{"formula": "amorphous Ga-Zn oxide (Ga:Zn = 1:2)", "case": "Zn atom (bonded to 4 O; 3.82 Å from the defect) at an O vacancy holding two H (charge +2; as one H on metal and a hydroxyl; the missing O was bonded to 1 Ga and 3 Zn; nearest metals Zn at 1.7 Å, Zn at 2.0 Å, Zn at 2.9 Å, Ga at 3.0 Å and Zn at 3.1 Å)", "xc": "LAK on r²SCAN geometries", "remark": "such values missed their lab check; a learned potential made the glass; includes a lasting rearrangement of the glass", "quadrupole coupling C_Q of ⁶⁷Zn [MHz]": 11.8}
{"formula": "non-crystalline In-Zn oxide of metal composition In:Zn = 1:2", "case": "Zn atom (neighbours O at 1.96, 1.96 and 2.03 Å; H at 1.62 Å; nearest metal In at 2.80 Å; 1.62 Å from the defect) at an O vacancy holding one H (charge -1; as H on metal; the missing O was bonded to 2 In and 2 Zn; nearest metals In at 1.9 Å, Zn at 2.1 Å, Zn at 2.1 Å, In at 2.2 Å and Zn at 3.5 Å)", "xc": "r²SCAN", "remark": "such values missed their lab check; a learned potential made the glass; it may ionize in a larger cell; metals trap two of the electrons, and in HSE06 such forms are almost never as stable as charge +1; the sign means little, as η is near 1", "quadrupole coupling C_Q of ⁶⁷Zn [MHz]": 17.4, "field-gradient asymmetry η": 0.99}
{"formula": "non-crystalline In-Zn oxide of metal composition In:Zn = 1:5", "case": "Zn atom (bonded to 4 O; to 5 O without the defect; 3.05 Å from the defect) at interstitial H (charge +1; as a hydroxyl; nearest metals Zn at 2.2 Å, Zn at 2.4 Å, Zn at 2.6 Å, Zn at 2.7 Å and In at 2.8 Å)", "xc": "r²SCAN", "remark": "such values missed their lab check; a learned potential made the glass; the sign means little, as η is near 1", "quadrupole coupling C_Q of ⁶⁷Zn [MHz]": -16.6, "field-gradient asymmetry η": 0.90}